First-principles data

Crystal	Symmetry	Theory	Result
Y-Mg-Pd-Al compound Y2MgPd3Al4	P-4m2	r²SCAN	interband ε2 (0.5 eV) 92; interband ε2 (0.75 eV) 49; interband ε2 (1 eV) 28; interband ε2 (1.25 eV) 22; interband ε2 (1.5 eV) 14; interband ε2 (2 eV) 7.8
nickel palladium selenide (NiPdSe)	Pnma	r²SCAN	width of hyperbolic range 0.00 eV; mean interband ε2 from 800 to 2500 nm 46
Ba3Ge2Si2	C2/m	r²SCAN	plasma frequency 2.20 eV; rms Fermi velocity 4.20 ×10⁵ m/s; resistivity times mean free path 45.3 ×10⁻¹⁶ Ω m²; lowest plasma frequency 1.28 eV; highest plasma frequency 2.81 eV; resistivity times mean free path along best axis 28.9 ×10⁻¹⁶ Ω m²
indium triphosphide	R-3m	r²SCAN	elastic constant (C11) 139 GPa; elastic constant (C12) 50.2 GPa; elastic constant (C13) 30.0 GPa; elastic constant (C33) 70.9 GPa; elastic constant (C44) 15.5 GPa; elastic constant (C14) 2.2 GPa
Co-Ni-Cu compound Co2Ni3Cu	P4/mmm	r²SCAN	log moment slope with log volume 0.52; hydrostatic bulk modulus 211 GPa
Gd3CuSiS7	P63	r²SCAN	gap slope with pressure -13.0 meV/GPa; calculated gap slope with log volume 0.95 eV; calculated least direct gap slope with log volume 0.41 eV; log moment slope with log volume 0.01; hydrostatic bulk modulus 72.8 GPa
Mg-Nb-Bi compound Mg14NbBi	P-6m2	r²SCAN	volume 22.3 Å³ per atom
SrNi4GeP2	P4/mmm	r²SCAN	electrons per atom (filled shells, P 3p) 4.1; band centre from the Fermi level (filled shells, P 3p) -3.99 eV
Cr3(P2O7)2	P-1	r2SCAN+U	elastic constant (C11) 172 GPa; elastic constant (C12) 51.8 GPa; elastic constant (C13) 65.4 GPa; elastic constant (C22) 110 GPa; elastic constant (C23) 62.4 GPa; elastic constant (C33) 233 GPa
Cu-Ga compound CuGa6	Cmcm	r²SCAN	permittivity at 633 nm (ε1) -40; permittivity at 633 nm (ε2) 33
MgInSn4	C2/m	r²SCAN	elastic constant (C11) 72.7 GPa; elastic constant (C12) 37.5 GPa; elastic constant (C13) 48.7 GPa; elastic constant (C22) 60.0 GPa; elastic constant (C23) 44.7 GPa; elastic constant (C33) 49.6 GPa
C4H12CuN10O2	P2_1/c	r2SCAN+rVV10	energy above hull 204 meV/atom; cohesive energy 4.22 eV/atom; density 1.93 g/cm³